Calculated properties

Task: estimate the HSE result for the vacancy–Al complex (VO–AlSi) in zircon (ZrSiO4) (most stable geometry for each charge state) (remark: not checked against measurements).
Answer: donor level (+1/0) above Ev 3.94 eV, pressure dependence of the (+1/0) level above EV, d(ET − EV)/dP -11 meV/GPa and pressure coefficient of the energy separation from the (+1/0) level up to the CBM 38 meV/GPa

Q: What does DD-r²SCAN give for the Y–Y complex (YLa–YLa) in hexagonal La2O3 (most stable geometry for each charge state) (remark: its two charges lie on unlike sites or axes; not checked against measurements)?
A: The donor level (+1/0) above Ev is 0.99 eV, the pressure dependence of the (+1/0) level above EV, d(ET − EV)/dP is -19 meV/GPa and the pressure coefficient of the energy separation from the (+1/0) level up to the CBM is 22 meV/GPa.

Task: estimate the HSE result for the B–Al complex (BC–AlSi) in 4H-SiC (most stable geometry for each charge state) (remark: not checked against measurements).
Answer: acceptor level (0/-1) above Ev 1.01 eV, pressure dependence of the (0/-1) level above EV, d(ET − EV)/dP 1 meV/GPa and pressure coefficient of the energy separation from the (0/-1) level up to the CBM 1 meV/GPa

Task: estimate the HSE result for the O–vacancy pair (VC–OC) in C in No. 227 (spin state with total moment 0 μB for defect charge +2 and 1 μB for defect charge +1) (remark: may be a broken-symmetry spin state).
Answer: double donor level (+2/+1) above Ev 0.31 eV and double donor level (+2/+1) below Ec 4.98 eV

Task: estimate the HSE result for a Cu dopant on a Mo site (CuMo) in 2H-MoSe2 (remark: less sure for a partly filled d or f shell; this method missed its lab check).
Answer: acceptor level (0/-1) above Ev 0.48 eV, acceptor level (0/-1) below Ec 0.94 eV, double acceptor level (-1/-2) above Ev 1.05 eV and double acceptor level (-1/-2) below Ec 0.37 eV

Task: estimate the r²SCAN result for Ti on Hf's site next to interstitial H in HfO2 in Pca21 (in its lowest form at each charge) (remark: not checked against measurements).
Answer: transition level (0/-2) above Ev 3.49 eV, pressure dependence of the (0/-2) level above EV, d(ET − EV)/dP 11 meV/GPa and pressure coefficient of the energy separation from the (0/-2) level up to the CBM 0 meV/GPa

Q: What does HISS give for a vacancy of Ga in zinc-blende GaP in F-43m (net spin 3 μB at charge 0 and 2 μB at charge -1) (remark: the spin is unsure; this method missed its lab check)?
A: The acceptor level (0/-1) above Ev is 0.73 eV and the acceptor level (0/-1) below Ec is 1.81 eV.

Q: What does HSE give for the S–N complex (SO–NO) in β-Ga2O3 in No. 12 (most stable geometry for each charge state) (remark: its two charges lie on unlike sites or axes; not checked against measurements)?
A: The transition level (+1/-1) above Ev is 2.95 eV, the pressure dependence of the (+1/-1) level above EV, d(ET − EV)/dP is 5 meV/GPa and the pressure coefficient of the energy separation from the (+1/-1) level up to the CBM is 41 meV/GPa.

Q: What does DD-r²SCAN give for a Be dopant on a Zr site (BeZr) in m-ZrO2 (overall spin moment 0 μB when the defect charge is 0, 1 μB when it is -1, metastable arrangement when it is -1) (remark: it has rearranged away from the named sites; the same atoms are lower as another defect; one charge is never the lowest (negative U))?
A: The acceptor level (0/-1) above Ev is 2.18 eV and the acceptor level (0/-1) below Ec is 3.83 eV.

Q: What does HISS give for a Ta dopant on an Al site (TaAl) in wurtzite AlN in No. 186 (spin state with total moment 1 μB for defect charge +1 and 2 μB for defect charge 0) (remark: this method missed its lab check)?
A: The donor level (+1/0) above Ev is 4.51 eV and the donor level (+1/0) below Ec is 2.10 eV.

Q: What does HISS give for H at an interstitial site (H_i) in hexagonal BN (spin state with total moment 0 μB for defect charge +1 and 1 μB for defect charge 0) (remark: one charge is never the lowest (negative U); this method missed its lab check)?
A: The donor level (+1/0) above Ev is 4.20 eV and the donor level (+1/0) below Ec is 2.05 eV.

Q: What does HISS give for the Fe–Ga complex (Fe_i–Ga_Si) in diamond cubic Si (spin state with total moment 4 μB for defect charge +1 and 3 μB for defect charge 0) (remark: this method missed its lab check)?
A: The donor level (+1/0) above Ev is 0.35 eV and the donor level (+1/0) below Ec is 1.08 eV.